Q: What does r2SCAN+U+rVV10 give for Fe₂(SO₄)₂(OH)₂·7H₂O (space group P1, triclinic)?
A: The volumetric mass density is 2.36 g/cc and the E_hull (compound itself excluded from the hull) is 11 meV atom⁻¹.
Experimentally, Fe2(SO4)2(OH)2(H2O)7 (hohmannite, triclinic, P-1) has a density of 2.2 g/cm³ (specific gravity of mineral).

Task: estimate the DFT-r2SCAN result for Mn₆Mo₂C₃ (space group P-3m1, trigonal).
Answer: volumetric mass density 6.80 g/cc, cohesive energy 4.90 eV per atom and density of states at the Fermi level 0.472 per eV per atom

Task: estimate the DFT-r2SCAN result for Sc₂PdSrO₆ (space group P2₁/c, monoclinic).
Answer: volumetric mass density 4.78 g/cc and cohesive energy 5.81 eV per atom

Q: What does DFT-r2SCAN give for IrFeV₂ (space group Pmmm, orthorhombic)?
A: The volumetric mass density is 10.95 g/cc, the E_hull (compound itself excluded from the hull) is 31 meV atom⁻¹, the cohesive energy is 5.69 eV per atom and the density of states at the Fermi level is 0.45 per eV per atom.

Q: What does DFT-r2SCAN give for SrTiCu (space group P4mm)?
A: The volumetric mass density is 4.05 g/cc, the E_hull (compound itself excluded from the hull) is 99 meV atom⁻¹, the cohesive energy is 3.45 eV per atom and the density of states at the Fermi level is 0.70 per eV per atom.

Q: What does DFT-r2SCAN give for Zr₂SiO₆ (space group P2/c, monoclinic)?
A: The volumetric mass density is 4.71 g/cc and the cohesive energy is 7.17 eV per atom.

Task: estimate the DFT-r2SCAN result for MnTi₃ (space group Pm-3n, cubic).
Answer: volumetric mass density 5.03 g/cc, cohesive energy 4.32 eV per atom and density of states at the Fermi level 1.348 per eV per atom

Q: What does DFT-r2SCAN give for ZnLaO₂ (space group P2₁/c, monoclinic)?
A: The volumetric mass density is 5.86 g/cc, the E_hull (compound itself excluded from the hull) is 115 meV atom⁻¹ and the cohesive energy is 5.37 eV per atom.

Task: estimate the DFT-r2SCAN result for Zr₃AlN₅ (space group P2₁/m, monoclinic).
Answer: volumetric mass density 5.36 g/cc, E_hull (compound itself excluded from the hull) 51 meV atom⁻¹ and cohesive energy 6.67 eV per atom

Q: What does r2SCAN+rVV10 give for V₃TaMn₂Sb₂Te₄ (space group P-3m1, trigonal)?
A: The volumetric mass density is 7.30 g/cc, the E_hull (compound itself excluded from the hull) is 79 meV atom⁻¹, the cohesive energy is 4.19 eV per atom and the density of states at the Fermi level is 0.16 per eV per atom.

Task: estimate the r2SCAN+rVV10 result for SnZr₂Se₅ (space group P3m1, trigonal).
Answer: volumetric mass density 5.38 g/cc, E_hull (compound itself excluded from the hull) 30 meV atom⁻¹ and cohesive energy 4.89 eV per atom

Task: estimate the DFT-r2SCAN result for AlIrMn (space group I4/mmm, tetragonal).
Answer: volumetric mass density 10.93 g/cc, cohesive energy 5.35 eV per atom and density of states at the Fermi level 0.335 per eV per atom

Task: estimate the r2SCAN+U result for Mn₂₃Ni₇O₄₀ (space group C2, monoclinic).
Answer: volumetric mass density 5.09 g/cc and E_hull (compound itself excluded from the hull) 11 meV atom⁻¹

Task: estimate the r2SCAN+rVV10 result for stannite CdAg₂GeSe₄.
Answer: volumetric mass density 5.72 g/cc, E_hull (compound itself excluded from the hull) 21 meV atom⁻¹ and cohesive energy 3.15 eV per atom

Task: estimate the DFT-r2SCAN result for CuPd (space group Cmcm, orthorhombic).
Answer: volumetric mass density 10.59 g/cc, cohesive energy 4.08 eV per atom and density of states at the Fermi level 0.372 per eV per atom

Q: What does r2SCAN+rVV10 give for NbBi₃O₅ (space group P-1, triclinic)?
A: The volumetric mass density is 8.23 g/cc, the E_hull (compound itself excluded from the hull) is 51 meV atom⁻¹ and the cohesive energy is 4.96 eV per atom.